Computed values

methylated amorphous SiO2 (a model of SiOCH), with 2.8 Si-CH3 and 1.4 OH per nm², carrying the product of O-H* + Ru(dmbd)(CO)3 → O-Ru(CO)3(dmbd·H)*, reaction Ru(CO)3(dmbd·H)* + H2 → Ru(CO)2(dmbd·H)(H2)* + CO, surface cell area 1.45 nm² by rev-vdW-DF2//r2SCAN+rVV10 (remark: not checked against measurements; one patch of a glass that a learned potential made; the ligand could probably leave far faster unaided; the saddle may be that of another motion; the slab may have a lower form) -> activation barrier from the adsorbed state 1.37 eV, transition-state energy relative to the separated reactants 1.29 eV
Si<sub>0.5</sub>Ge<sub>0.5</sub>(100) 2×1 with a single H bonded to each dimer atom, etch step (*Ge)SiF3 + HF(g) → *GeH + SiF4(g) (HF breaking the last Si-Ge back bond; once the site has reacted with 2 HF), site with one Si atom initially bonded to three F (1.58, 1.59, 1.59 Å) and one Ge (2.37 Å), 1.22 nm² surface cell by r2SCAN+rVV10 (remark: this method missed its lab check on barriers; one random arrangement of the alloy) -> activation energy from the adsorbed state 1.40 eV, transition-state energy relative to the separated reactants 1.12 eV, reverse barrier from the adsorbed products 2.75 eV
Si(111), with one H on each top Si atom, etch step (*Si)3Si(OH) + H2O(g) + H2O(g) → (*Si)2Si(OH)2 + *SiH + H2O(g) (H2O breaking the Si-Si back bond, with a second H2O as the proton's relay), 1.15 nm² cell by rev-vdW-DF2//r2SCAN+rVV10 (remark: r2SCAN+rVV10 missed its lab check on barriers) -> activation energy from the adsorbed state 2.36 eV, transition-state energy relative to the separated reactants 1.50 eV, reverse barrier from the adsorbed products 1.78 eV
amorphous Al<sub>2</sub>O<sub>3</sub> surface with an OH density of 7.2 nm⁻², reaction O-[C3H9Si]* + Mo(NtBu)2(NMe2)2 → O-Mo(NtBu)2(NMe2)* + [C3H9Si]NMe2 (Mo(NtBu)2(NMe2)2 = bis(tert-butylimido)bis(dimethylamido)molybdenum) at a full inhibitor layer of (dimethylamino)trimethylsilane (bound by SiMe3(NMe2) + H* → SiC3H9* + C2H7N; 2.7 per nm²), surface cell area 1.11 nm² by r2SCAN+rVV10 (remark: not checked against measurements; crowded by its periodic images; one patch of a glass that a learned potential made; the slab has a lower form) -> activation barrier from the adsorbed state 2.21 eV
β-Si<sub>3</sub>N<sub>4</sub>(0001) with NH<sub>2</sub> and NH coverages of 6.0 and 6.0 nm⁻², etch step (*N)ZrF3 + HF(g) → *NH + ZrF4(g) (HF breaking the last Zr-N back bond; once the site has reacted with 2 HF; Zr in place of the reacting Si atom; the site also has a dative bond to *NH2), cell area 1.50 nm² by HSE06-D3(BJ)//r2SCAN+rVV10 with a ωB97M-V cluster correction (remark: r2SCAN+rVV10 missed its lab check on barriers; a lower adsorbed state, with the proton already passed, may exist) -> activation energy from the adsorbed state 1.02 eV
bare TiN(100) surface, reaction [C4H10O3Si]H* + MoCl5 → [C4H10O3Si]MoCl4* + HCl at a full inhibitor layer of butyltrihydroxysilane (bound by Si(nBu)(OH)3 → SiC4H11O3* + ½ H2; 5.6 per nm²), surface cell area 1.78 nm² by r2SCAN+rVV10 (remark: not checked against measurements; from a constrained structure, not a true saddle; the adsorbed precursor is ionized, so this holds only at about one per cell) -> activation barrier from the adsorbed state 5.17 eV